First-principles data

At the rev-vdW-DF2 level, the band of the bend of OH bonded to two Hf (mixed with the skeletal bend at Mo bonded to five F and two O; symmetric Mo-F stretch of F bonded to Hf and Mo; the lower in wavenumber of 2 such; one mode per cell) at the reacting site before the step O-MoF5* + H2O → O-MoF4(OH)* + HF (earlier: MoF6 binds at O-H and loses F as HF) on hydroxylated monoclinic HfO2(-111) slab carrying 2.3 bridging and 2.3 terminal OH groups per square nanometer (1.3 nm² cell) (remark: such values missed their lab check in r2SCAN+rVV10; other bonds also changed, which the equation doesn't show; less sure, as it couples to atoms that were held) shows a harmonic vibrational wavenumber ν̃ of 345 cm^-1.

According to r2SCAN-D4//rev-vdW-DF2, solid Ca(C14H23)2(thf) (C14H23 has SMILES CC(C)c1cc(C(C)C)c(C(C)C)[cH-]1) (molecular crystal, space group C2/c, 2 formula units per primitive cell, hypothetical packing copied from the Sr analogue) (remark: the same calculation in rev-vdW-DF2 missed its lab check on differences between like compounds; melting and decomposition are ignored; this method overstates metal-organics' vapor pressures, on average over tenfold) has a decadic logarithm of the saturation pressure p_sat in Pa at 25 °C of -6.9, a decadic logarithm of the saturation pressure p_sat in Pa at 200 °C of 2.7, a decadic logarithm of the saturation pressure p_sat in Pa at 250 °C of 4.2, a decadic logarithm of the saturation pressure p_sat in Pa at 300 °C of 5.4 and a temperature at which the vapour pressure of the solid reaches 1 Torr of 458 K.

According to optB86b-vdW on r2SCAN geometries, vacancy-assisted Zn migration in cubic purple plague (space group Fm-3m, #225) (on Al's site, paired with a vacancy of Al) (remark: the same calculation in r2SCAN missed its lab check) has an Ea for diffusion at constant cv of 0.91 eV.

According to PBEsol, hexagonal tungsten carbide (space group P-6m2, #187) (WC-type structure, in compression along [2-1-10], other stresses relaxed) (remark: past the first instability in r2SCAN) has a compressive Cauchy stress at a compressive strain of 21% of 215.8 GPa.

According to rev-vdW-DF2, interstitial fluorine just below the palladium (111) surface (the most weakly bound atom of an adsorbed layer of 10.1 F atoms/nm² (6 per cell), with the others left on the surface, most stable site 2.15 to 4.3 Å deep) (remark: metastable, as a structure with a displaced host atom lies over 1 eV lower) has a maximum displacement d_max of any host atom in response to all F in the supercell of 0.91 Å and a substrate distortion energy E_dist per cell from all fluorine atoms combined of 2.55 eV.

At the rev-vdW-DF2//r2SCAN+rVV10 level, the reaction 1/2 F2(g) → F(surface) on Au(100) surface carrying 8.9 adsorbed fluorine atoms per nm², with no termination before adsorption (1.34 nm² cell) (remark: r2SCAN+rVV10 missed its lab check; a rebuilt layer, which a real surface needn't reach) shows an average reaction energy from zero to this coverage of -1.76 eV and a ΔEr averaged over the coverage interval starting at 5.9 nm⁻² and ending at this coverage of -1.56 eV.

According to r2SCAN+rVV10, the band of the antisymmetric N-H stretch of weakly hydrogen-bonded NH2 bonded to Si (the higher in wavenumber of 2 such; one mode per cell) at the reacting site after the step N-H* + HfI4 → N-HfI3* + HI on β-Si3N4(0001) with 6.0 NH2/nm² and 6.0 NH/nm² (1.5 nm² cell) (remark: the product may have lower forms) has an average interatomic distance in the bonds that stretch of 1.008 Å, a bond-parallel Cartesian force constant k∥ between the two bonded atoms of 42.8 eV/Å² and a HB length (H...N) of 2.30 Å.

At the transition-state theory on r2SCAN+rVV10 level, a homoepitaxial Cu adatom on Cu(110) under 3% biaxial compressive strain (remark: not checked against measurements; the prefactor is assumed, and may be tenfold off) shows a rate per path of the adatom exchange mechanism with a surface-layer atom at 25 °C of 2.8e+08 s⁻¹, a rate per path of the adatom exchange mechanism with a surface-layer atom at 100 °C of 1.9e+09 s⁻¹, a rate per path of the adatom exchange mechanism with a surface-layer atom at 250 °C of 1.7e+10 s⁻¹ and a rate per path of the adatom exchange mechanism with a surface-layer atom at 400 °C of 5.9e+10 s⁻¹.

According to PBE0-D3(BJ)//ωB97X-D3(BJ), gas-phase PH3 activation by RhH(CO)3 through oxidative addition to yield RhH2(PH2)(CO)3 (remark: the same calculation in ωB97M-V missed its lab check on transition metals' reaction enthalpies) has a ΔH_rxn at 298 K of -19.6 kJ mol⁻¹.

According to optB88-vdW//rev-vdW-DF2, Al(CH3CH(CH2)CH3)2(dmap) adsorbed on Al/Cu-terminated η2-CuAl(001) (axes b < c < a) (dmap: 1-dimethylamino-2-propoxide) (remark: the same calculation in rev-vdW-DF2 missed its lab check) has an adsorption energy (negative values indicate binding) of -2.50 eV and a formation energy referenced to solid Al and gas-phase CH4, H2O, NH3 and H2 of 5.23 eV.

At the PBEsol level, the band of the Si-O stretch of OH bonded to Si (mixed with the motion of the slab's own bonds; bend of OH bonded to Si; the lower in wavenumber of 2 such; one mode per cell) at the reacting site after the step O-HfI3* + H2S → O-HfI2(SH)* + HI (earlier: HfI4 binds at O-H and loses I as HI) on OH-terminated α-cristobalite SiO2(101) with 4.9 single Si-OH groups per nm² (1.6 nm² cell) (remark: such values missed their lab check in r2SCAN+rVV10; the product may have lower forms) shows a harmonic vibrational wavenumber ν̃ of 933 cm^-1.

At the HSE06 level, an N vacancy with added 2 H near the interface of Si3N4 on the polar faces of GaN (1.4 Å into the GaN from interface 1, the Ga face, (0001), of GaN against Si3N4) (remark: one site in one model; shallow levels aren't counted; the passivant doesn't stay bonded at the defect; its depth differs with its charge) shows a q(EF = E_VBM), GaN of 3 e and a q (EF at GaN CBM) of 1 e.

At the HSE06 ΔSCF on r2SCAN+rVV10 geometries level, a C atom (in C4H11O3Si; bonded to 3 H and C; one of 2 alike) of the adsorbed product of the step O-Si(OEt)3* + H2O → O-Si(OH)(OEt)2* + EtOH (earlier: Si(OEt)4 binds at O-H and loses OEt as EtOH) on amorphous InGaZnO4 bearing 6.9 OH groups per square nanometer (coverage 0.86 per nm²) (remark: not checked against measurements; one small patch, and a learned potential made the glass; the surface is metastable, as it has a lower form; the product may have lower forms) shows a C 1s core-level shift (CLS) relative to C bonded to 3 H and C in gas-phase Si(OEt)4 of -1.24 eV.

At the LAK on r2SCAN+rVV10 geometries level, MoTe2 (2H polytype, P63/mmc) containing 5.4×10²⁰ Tc atoms per cm³ on 4.17% of its Mo lattice sites (bulk layered crystal, periodic array of neutral dopants, at the undoped r2SCAN+rVV10 lattice, site symmetry mm2, no spin-orbit coupling) (remark: not checked against measurements; another form is close in energy, and other methods may prefer it) shows a Tc character at the bottom of the conduction band of 6.5 % and a difference in conduction band edge energy between spin channels (minority minus majority) of 0.030 eV.

According to rev-vdW-DF2, the reaction Zr(CH3O)(MeCp)2(CH3)* + H* → Zr(CH3O)(MeCp)2* + CH4* on Si-terminated ZrSi2(021) (axes c < a < b) (remark: the saddle is only one stage's, and another may be higher; DFT didn't follow the whole path) has a TS Zr···C distance (bond cleavage) of 2.44 Å, a d(C–H) at the transition state for the incipient bond of 1.49 Å, a magnitude of the imaginary vibrational wavenumber at the saddle point, slab kept rigid of 1185 cm^-1, a q_Bader(ads) at the TS of 0.20 e and a zero-point energy correction to the forward activation energy of -0.07 eV.

At the RPBE on rescaled r2SCAN geometries level, cleavage through a sheet of Ir on Ru sites in the (0001) plane of Ru (space group P63/mmc) (3.95 Ir per nm² or 1 per 4 primitive cells of the plane, neutral cell, cut between atomic planes 2.13 Å apart) (remark: not checked against measurements) shows a relaxed W_sep (total for the two surfaces) of 4.75 J m-2.